DFT results

We ran PBEsol on Ga2Al3N3P2 in R3m (at 7.5 GPa) and found that its lowest optical phonon at the zone centre (negative if imaginary) is 55.00 cm⁻¹.

We ran SG4 on AgRhS2 in P-3m1 and found that its lowest optical phonon at the zone centre (negative if imaginary) is 38.12 cm⁻¹.

When trigonal CaMg2P2O8 in P-3 is calculated with PBEsol, the lowest optical phonon at the zone centre (negative if imaginary) is 80.16 cm⁻¹, the mean electronic relative permittivity is 2.539, the long-wavelength refractive index (mean over directions) is 1.593 and the birefringence (extraordinary less ordinary index) is 0.002.

We ran HSE06 on tetragonal LaTi2Ga2 in I4/mmm (remark: doubtful) and found that its lowest optical phonon at the zone centre (negative if imaginary) is 105.7 cm⁻¹.